Calculated properties

According to RPBE//r²SCAN+rVV10, the reaction Cu* + Cl* + CF3COOH(g) → Cu vacancy + Cu(CF3COO)(g) + HCl(g) at a top Cu atom (originally bonded to 3 Cl) on (110) CuCl surface (periodic surface cell, 1.60 nm² in area) (remark: r2SCAN+rVV10 missed its lab check on which materials etch; the whole slab distorted, so it may not be the real surface) has an overall reaction energy per atom removed of 2.29 eV. According to r²SCAN+rVV10, RuCp2 adsorbed on GaAs(100)-(2×2), ending in As-S pairs (undissociated, 0.78 molecules/nm²) has a deformation energy of the surface of 0.00 eV, a deformation energy of the adsorbate of 0.02 eV, an interaction energy of the deformed adsorbate and surface of -0.67 eV and a nonlocal dispersion term of the adsorption energy of -0.50 eV. According to PBEsol on HSE06 geometries, Ga on Sn's site next to Ta on Sn's site in rutile SnO2 (P42/mnm) (charge +1, spin 1/2, about Cs symmetry, nucleus: Sn with 6 O at 2.05 to 2.09 Å, 4.73 Å from the atom with the most spin, mean of 2 alike) has a net spin on the atom (in its Voronoi cell) of -0.001 electrons. At the LDA on r²SCAN+rVV10 geometries level, a shorted capacitor of wurtzite Ga0.67Sc0.33N (0001) between Pd(111) electrodes (8 cation planes thick, ordered alloy with zigzag chains of the rarer cation, fcc Pd strained to fit the film, abrupt single-domain model) (remark: not checked against measurements) shows an out-of-plane electric field in the film (negative if it opposes the polarization) of -0.9 MV/cm.